Calculated properties

With r²SCAN+rVV10, we obtain for Pa2GeO6 (P-1) a calculated band gap Eg of 1.69 eV.

With r²SCAN, we obtain for LaAgBi10Ta4O28 (P1) a modulus of rigidity of 58 GPa and a modulus of elasticity of 146 GPa.

With r²SCAN, we obtain for Ni3AuN (P63/mmc) a modulus of rigidity of 56 GPa and a modulus of elasticity of 154 GPa.

Calculations on Mg19OsS20 (R-3m) with HSE06 yield a calculated smallest valence-to-conduction band separation at the same k-point of 1.86 eV and a calculated band gap with SOC of 1.62 eV.